Calculated properties

ferroelectric sodium nitrite, (110) surface plane, 14.8 Å slab; DFT-PBE; EA 3.3 eV
PbSO3 (space group P21/m), (010) surface, 8.1 Å film; DFT (LDA); EA 3.6 eV
GaB2N2As (space group Cm, monoclinic), (010) surface plane, 7.5 Å slab; PBE+D3(BJ); EA 3.9 eV
GaAlO3, (0001)-oriented film, about 9 Å thick, with scandium in place of the outermost gallium; DFT-PBE; EA 1.3 eV
Ga4Te2SeS, sheet; DFT-r2SCAN (remark: doubtful); EA 3.9 eV
Ge2BiSbTe5 (space group Cm, monoclinic), (010) surface plane, 12.1 Å slab; LAK; EA 3.9 eV
rubidium auride (RbAu) (space group Pm-3m, cubic), (110) surface plane, 17.8 Å slab; HSE06@PBE; EA 2.7 eV
Si2CGe (space group P3m1, trigonal), (11-20) surface plane, 6.8 Å slab; DFT-PBE; EA 4.3 eV
sinoite (disilicon dinitride oxide), (010) surface plane, 8.3 Å slab; PBE+D4; EA 3.6 eV
ordered PbS0.8Se0.2 (space group C2/m, monoclinic), (100) surface plane, 18.5 Å slab; revTPSS; EA 3.9 eV
corundum-type dititanium trioxide, (0001) surface plane, 7.0 Å slab; DFT-r2SCAN; EA 3.3 eV
HgCd2S2Se (space group P3m1, trigonal), (11-20) surface plane, 6.3 Å slab; PBE+D3; EA 4.2 eV
baddeleyite-type titanium(IV) oxide (space group P2_1/c, monoclinic), (001) surface plane, 4.9 Å slab; DFT-PBEsol; EA 4.7 eV; vs lab value: TiO2 (rutile, P42/mnm): electron affinity = 4 eV (single crystal, derived from Au barrier height, assuming effective mass 9 m0, Au Schottky barrier)
Cd2SeTe (space group P3m1), (11-20) surface, 8.9 Å film; HSE06@PBE; EA 3.9 eV
LaSbOSe2 (space group P4/nmm, tetragonal), (100) surface plane, 8.1 Å slab; LAK; EA 4.1 eV
indium(II) telluride (InTe), isolated sheet; DFT-r2SCAN; EA 3.8 eV